Computed values

With r²SCAN+rVV10, we obtain for the (100) surface of CeMgNi4 (F-43m) (another cut, no spin) a surface energy of 2.2 J/m².
Calculations on a (100) slab of Ba2PtTiO6 (Fm-3m, No. 225) with r2SCAN (remark: may be polar) yield a surface energy of 1.3 J/m².
With r²SCAN+rVV10, we obtain for the (021) surface of Th2Al2C3 (Pnnm) a surface energy of 1.8 J/m².
With r²SCAN+rVV10, we obtain for a (0001) slab of KLa3P2Te2 (R-3m, No. 166) a surface energy of 0.5 J/m².
With r²SCAN+rVV10, we obtain for a (031) slab of K3Au5In (Imma, No. 74) a surface energy of 0.7 J/m².
Calculations on a (001) slab of CsLu4In5 (P4/mmm, No. 123) with PBE yield a surface energy of 0.2 J/m².
Calculations on the (110) surface of VMo (P4/nmm) with PBE yield a surface energy of 2.7 J/m².
With r²SCAN+rVV10, we obtain for a (111) slab of ZrCu2Zn (Fm-3m, No. 225) a surface energy of 2.2 J/m².
With r²SCAN+rVV10, we obtain for a (111) slab of NiSn2 (Fm-3m, No. 225) (spin polarisation off) a surface energy of 0.8 J/m².
With r2SCAN, we obtain for a (111) slab of MgHg (Pm-3m, No. 221) a surface energy of 0.7 J/m².
With PBE, we obtain for the (10-11) surface of SrAlGe (P-6m2) a surface energy of 0.6 J/m².
With r2SCAN, we obtain for a (20-21) slab of Ba2Cu3Si (P6/mmm, No. 191) a surface energy of 0.6 J/m².
With r2SCAN, we obtain for the (211) surface of Re3P7 (Im-3m) (another cut) a surface energy of 1.0 J/m².
With r²SCAN+rVV10, we obtain for a (100) slab of Zn2(BO3)(OH) (P21, No. 4) a surface energy of 0.7 J/m².
Calculations on the (0001) surface of Sr2CuO2Cl (R-3m) (another cut) with r²SCAN+rVV10 (remark: may be polar) yield a surface energy of 1.6 J/m².
Calculations on a (0001) slab of dihafnium selenide (P63/mmc, No. 194) (different surface termination) with r²SCAN+rVV10 yield a surface energy of 2.1 J/m².
With r2SCAN, we obtain for a (110) slab of HfNF (Fdd2, No. 43) a surface energy of 1.3 J/m².
With r²SCAN+rVV10, we obtain for a (001) slab of CsPaO3 (C2/m, No. 12) a surface energy of 0.4 J/m².
With r2SCAN, we obtain for the (101) surface of SrNi2Si2 (I4/mmm) (no spin) (remark: perhaps lowered by a distortion) a surface energy of 1.1 J/m².
With PBE, we obtain for a (10-10) slab of NaPt (P-6m2, No. 187) a surface energy of 0.2 J/m².
With PBE, we obtain for a (111) slab of L12 TiPt3 (Pm-3m, No. 221) a surface energy of 1.7 J/m².
With r2SCAN, we obtain for a (10-13) slab of CaCuAs (P63/mmc, No. 194) a surface energy of 1.0 J/m².
With r²SCAN+rVV10, we obtain for a (112) slab of Pa3Bi (I4/mmm, No. 139) a surface energy of 1.4 J/m².
Calculations on a (112) slab of ZrGa2 (I41/amd, No. 141) with r2SCAN yield a surface energy of 1.5 J/m².